## ML InSe supported on ZrTe2
r2SCAN+rVV10 results
work of adhesion W_adh for rigid separation: 0.279 J m-2
interfacial spacing: 3.222 Å
contact work function: 5.051 eV
vacuum level (VL) shift due to the added sheet: -0.016 eV

## ZrO2–crystalline TiN interface, with 4.5 interfacial O atoms per nm²
r2SCAN results
remark: a learned potential made the glass
separated-electrode WF: 6.409 eV

## interface between C49-TiSi2 and diamond (110)
r2SCAN with HSE06 band edges results
remark: this method failed its lab check
electron Schottky barrier: 4.23 eV
hole Schottky barrier: 1.07 eV

## cubic YH2 (110)/orthorhombic InGaN2 (100) [wurtzite (11-20)]
r2SCAN+rVV10 with HSE06 band edges results
remark: this method failed a lab check: a barrier's change between two metals on one substrate
electron Schottky barrier: -0.30 eV
hole Schottky barrier: 1.90 eV

## CuZn (110)–ZnO (10−10) interface
r2SCAN+rVV10 results
interfacial separation: 2.12 Å

## orthorhombic CuTe (001)/tetragonal PbTiO3 (100) junction
r2SCAN+rVV10 results
remark: this method failed a lab check: work of separation
work per unit area to separate the interface into two free surfaces: 0.41 J m-2

## Ca0.5Pb0.5Zr0.25Hf0.75O3/SrZrO3 heterostructure, (001) orientation, at the in-plane lattice constant of SrZrO3
a dielectric-dependent hybrid + spin-orbit coupling results
remark: this method failed a lab check: barrier for electrons
conduction band lineup (SrZrO3 measured from Ca0.5Pb0.5Zr0.25Hf0.75O3): 0.127 eV

## cubic Rh (111)/orthorhombic SiB3 (110) junction
r2SCAN+rVV10 results
remark: this method failed a lab check: work of separation
work per unit area to separate the interface into two free surfaces: 3.98 J m-2

## hexagonal VP (10-10)/tetragonal Nb4O5 (100) junction
r2SCAN+rVV10 results
work per unit area to separate the interface into two free surfaces: 2.95 J m-2
minimum interfacial distance: 1.72 Å
CPD: 0.73 eV

## hexagonal NbB2 (11-20)/cubic RbBr (100) junction
r2SCAN+rVV10 results
minimum interfacial distance: 2.87 Å
potential step due to the interface dipole: 1.98 eV

## hexagonal Nb3Se4 (10-10)/cubic Li2Se (110)
r2SCAN+rVV10 with HSE06 band edges results
remark: this method failed a lab check: a barrier's change between two metals on one substrate
electron Schottky barrier: 1.47 eV
hole Schottky barrier: 2.21 eV

## Y0.5Bi0.5GaO3/SrSnO3 on PbTiO3(001)
a dielectric-dependent hybrid + spin-orbit coupling results
valence band lineup (Y0.5Bi0.5GaO3 measured from SrSnO3): 1.669 eV
calculated band gap of Y0.5Bi0.5GaO3: 4.229 eV
calculated band gap of SrSnO3: 4.632 eV

## VNi2Ga on SiGe(001)
r2SCAN results
interface energy E_int: 0.45 J m-2

## cubic La2Zr2O7 (110)/cubic Ir (110) junction
r2SCAN+rVV10 results
remark: an idealized interface; this method failed its lab check
clamped-ion inverse interface capacitance: 3.4 m²/F
clamped-ion EOT penalty: 1.2 Å

## P-4m2 InGaAs2(100) [zincblende (110)] on P-4m2 InGaP2(100) [zincblende (110)]
r2SCAN+rVV10 with HSE06 band edges results
remark: not checked against measurements
valence band lineup (InGaAs2 measured from InGaP2): 0.56 eV
conduction band lineup (InGaAs2 measured from InGaP2): -0.67 eV

## a-SiO2/largely crystalline HfO2 with a layer of (Sr,Ta)O_x, Sr:Ta = 75:25
r2SCAN results
remark: a learned potential made the glass
shift in threshold voltage: -0.908 V
thickness increment Δt: 2.672 Å
formation energy per cation from the crystalline oxide: -0.965 eV

## tetragonal SrS2 (112) on top of hexagonal SrAgP (10-12)
r2SCAN+rVV10 with HSE06 band edges results
valence band lineup (SrS2 measured from SrAgP): -1.38 eV
conduction band lineup (SrS2 measured from SrAgP): 0.05 eV

## P-3m1 La2O2S(01-11) on C2/c BiVO4(11-1)
r2SCAN+rVV10 results
work per unit area to separate the interface into two free surfaces: 0.64 J m-2
minimum interfacial distance: 2.11 Å
potential step due to the interface dipole: -0.16 eV

## tetragonal ZnSnAs2 (110) on top of cubic CdS (110)
r2SCAN+rVV10 with HSE06 band edges results
remark: not checked against measurements
valence band lineup (ZnSnAs2 measured from CdS): 1.43 eV
conduction band lineup (ZnSnAs2 measured from CdS): -0.04 eV

## InGaAs (In content 37.5%)/InP heterostructure, (110) orientation, at the in-plane lattice constant of InP
HSE06 + spin-orbit coupling results
conduction band lineup (InP measured from In0.375Ga0.625As): 0.325 eV
valence band lineup (In0.375Ga0.625As measured from InP): 0.484 eV
calculated band gap of In0.375Ga0.625As: 0.575 eV
calculated band gap of InP: 1.384 eV

## interface between Au and CdSe (10-10)
r2SCAN with HSE06 band edges results
remark: this method failed a lab check: a barrier's change between two contacts on one III–V crystal; this method failed a lab check: a barrier's change between two nitrides or other such compounds on Si or Ge
electron Schottky barrier: 0.41 eV
hole Schottky barrier: 1.00 eV
lab value: Au on CdSe: Schottky barrier for electrons 0.49 eV (vacuum-cleaved, photoresponse)

## interface between Yb3Si5 and 6H-SiC (000-1)
r2SCAN with HSE06 band edges results
remark: this method failed its lab check
electron Schottky barrier: 1.77 eV
hole Schottky barrier: 1.14 eV

## cubic KBr (110)/cubic GaP (110) junction
r2SCAN+rVV10 results
work per unit area to separate the interface into two free surfaces: 0.32 J m-2
minimum interfacial distance: 2.55 Å
potential step due to the interface dipole: -2.14 eV

## crystalline Ru on amorphous Al2O3 with 7 O/nm² between them
r2SCAN results
remark: a learned potential made the glass
separated-electrode WF: 6.021 eV
work of adhesion W_ad for rigid separation: 1.126 J m-2

## interface between Mo3S4 and Si (001)
r2SCAN with HSE06 band edges results
remark: this method failed its lab check
electron Schottky barrier: 0.45 eV
hole Schottky barrier: 0.67 eV

## Ga (010)–rutile-structured TiO2 (101) interface
r2SCAN+rVV10 with HSE06 band edges results
electron Schottky barrier: 0.45 eV

## trigonal CaZn2P2 (0001)/hexagonal WS2 (0001) junction
r2SCAN+rVV10 results
work per unit area to separate the interface into two free surfaces: 0.36 J m-2
minimum interfacial distance: 3.00 Å
potential step due to the interface dipole: 0.24 eV

## phosphorus replacing silicon at the interface between type-A NiSi2(111) and Si(111), 2D concentration of 0.49×10¹⁴ atoms per cm²
r2SCAN results
remark: the Fermi level reaches a band edge; an idealized interface; this method failed its lab check
electron barrier change due to interface doping, Φ_Bn(doped) − Φ_Bn(clean): -0.15 eV

## monolayer Mo0.25W0.75Te2 stacked on monolayer WSe2
r2SCAN+rVV10 with HSE06 band edges results
conduction band lineup (Mo0.25W0.75Te2 measured from WSe2): -0.115 eV

## Bi in place of Si at the interface of TiSi(111) on Si(001), 1.12×10¹⁴ per cm²
r2SCAN results
remark: the reference site may not be converged; a lone dopant may differ; an idealized interface; this method failed its lab check
energy to transfer the dopant from the TiSi interior to the interface: -2.74 eV
solute partitioning energy from silicon into TiSi: 1.46 eV

## hexagonal MoN (10-10)/monoclinic V2Se9 (110) junction
r2SCAN+rVV10 results
minimum interfacial distance: 1.98 Å
potential step due to the interface dipole: -0.28 eV

## K (110)–C-terminated WC (0001) interface
r2SCAN+rVV10 results
reversible work per unit area to separate the interface into two free surfaces: 1.77 J m-2
work of adhesion (capped at twice the metal surface energy): 0.26 J m-2
contact angle θ: 0 deg
interfacial separation: 2.18 Å